First-principles data

We ran RPBE ΔSCF on r2SCAN+rVV10 geometries on a Si atom (in BrSi; bonded to Br, and to 3 Ru of the surface) of reacted SiBr4 (split into BrSi (on Ru) and 3 × Br (on Ru)) on bare Ru(0001) surface (0.99 nm⁻² coverage) (remark: not checked against measurements; other products may be lower) and found that its XPS chemical shift of Si 2p3/2 vs. Si bonded to 4 Br in SiBr4(g) (adsorbate-free surface work function added) is -5.16 eV.
We ran PBEsol ΔSCF on r2SCAN+rVV10 geometries on a Si atom (in C3H9Si; bonded to 3 C, and to O of the surface) of the adsorbed product of the step O-H* + SiMe3(NMe2) → O-SiMe3* + HNMe2 on Si0.5Ge0.5(100), with OH on each dimer's Si and H on its Ge, on alternate sides of the row (coverage 0.82 per nm²) (remark: not checked against measurements; one random arrangement of the alloy; the product may have lower forms) and found that its Si 2p3/2 core-level shift relative to Si bonded to N and 3 C in gas-phase SiMe3(NMe2) is -0.41 eV.
We ran RPBE ΔSCF on r2SCAN+rVV10 geometries on a Si atom (bonded to 3 C and Cl) of intact adsorbed SiMe3Cl on Ir(111) with a quarter monolayer of O adsorbed at fcc hollows in a (2×2) pattern (0.98 nm⁻² coverage) (remark: not checked against measurements; at best metastable, as a reacted form is lower) and found that its chemical shift of the silicon 2p3/2 binding energy relative to Si with 3 C and one Cl as neighbours in chlorotrimethylsilane vapour, with the surface's pre-adsorption work function added is -0.44 eV.
We ran PBEsol ΔSCF on r2SCAN+rVV10 geometries on a Si atom (bonded to O and 3 C) of intact adsorbed SiMe3(OMe) on pristine (0001) facet of α-phase Al2O3 (0.73 nm⁻² coverage) (remark: not checked against measurements; at best metastable, as a reacted form is lower) and found that its core-level Si 2p3/2 binding-energy shift (relative to Si bonded to O and 3 C in gaseous SiMe3(OMe)) is 0.42 eV.
We ran r2SCAN ΔSCF on r2SCAN+rVV10 geometries on a Si atom (bonded to 2 C and 2 N, and to O of the surface) of intact adsorbed SiMe2(NMe2)2 on Mo(110) with one threefold-site O atom per two top-layer Mo atoms (2×1 periodicity) (0.89 nm⁻² coverage) (remark: not checked against measurements) and found that its core-level Si 2p3/2 binding-energy shift (relative to Si bonded to 2 N and 2 C in gaseous SiMe2(NMe2)2, after adding the adsorbate-free surface's work function) is 0.48 eV, its initial-state part of the Si 2p3/2 shift (relative to Si bonded to 2 N and 2 C in gaseous SiMe2(NMe2)2, after adding the adsorbate-free surface's work function) is 2.47 eV and its final-state (screening) part of the Si 2p3/2 shift (relative to Si bonded to 2 N and 2 C in gaseous SiMe2(NMe2)2, after adding the adsorbate-free surface's work function) is -1.99 eV.
We ran PBEsol ΔSCF on r2SCAN+rVV10 geometries on a Si atom (in H9NSi3; bonded to 3 H and N) of reacted trisilylamine (rearranged) on bare MgO (100) substrate (0.71 nm⁻² coverage) (remark: not checked against measurements; other products may be lower) and found that its Si 2p3/2 photoelectron binding-energy shift ΔE_b, taking Si bonded to 3 H and N in gaseous SiH3(NSi2H6) as zero is -2.05 eV.
We ran r2SCAN ΔSCF on r2SCAN+rVV10 geometries on a Si atom (bonded to N and 3 C; one of 2 alike) of intact adsorbed SiMe3(NHSiMe3) on clean Si(100)-p(2×2) surface with asymmetric dimers (0.85 nm⁻² coverage) (remark: not checked against measurements; at best metastable, as a reacted form is lower) and found that its core-level Si 2p3/2 binding-energy shift (relative to Si bonded to N and 3 C in gaseous SiMe3(NHSiMe3)) is 0.78 eV, its initial-state part of the Si 2p3/2 shift (relative to Si bonded to N and 3 C in gaseous SiMe3(NHSiMe3)) is 2.26 eV and its final-state (screening) part of the Si 2p3/2 shift (relative to Si bonded to N and 3 C in gaseous SiMe3(NHSiMe3)) is -1.48 eV.
We ran PBEsol ΔSCF on r2SCAN+rVV10 geometries on a Si atom (in C6H15O3Si; bonded to 3 O, and to O of the surface) of reacted Si(OEt)4 (split into C6H15O3Si (on O) and C2H5O (on Si)) on dried amorphous SiO2, with strained, exposed Si and 1.4 free OH per nm² (coverage 0.69 per nm²) (remark: not checked against measurements; one small patch, and a learned potential made the glass; the surface is metastable, as it has a lower form; other products may be lower) and found that its core-level Si 2p3/2 binding-energy shift (relative to Si bonded to 4 O in gaseous Si(OEt)4) is 0.68 eV.